DFT results

With TASK on r2SCAN geometries, we obtain for GaN (P63mc) with As on 6.25% of the N sites (2.7×10²¹ cm⁻³) (periodic array of neutral dopants, at the undoped r2SCAN lattice, no spin-orbit coupling) (remark: not checked against measurements; the valence band edge is ill-defined) a calculated centre of gravity of the lowest impurity band in the gap above the valence-band edge of 0.20 eV, a calculated minimum energy of the lowest impurity band in the band gap, measured from the valence band maximum of -0.11 eV, a calculated lowest in-gap IB top above the VBM of 1.23 eV, an occupation of the lowest impurity band in the band gap of 100 %, an As weight of the lowest impurity band in the band gap of 26 % and a weight on atoms neighboring As of the lowest impurity band in the band gap of 20 %.